Simulation summary

When P substituting for O (site 1 of 5) in HfWO5 (Pmc21) (10% P) is calculated with DFT (PBEsol), the cell length a is 3.765 Å, the unit-cell edge length b is 5.935 Å and the mean dopant-site bond length (CN = 2) is 2.397 Å.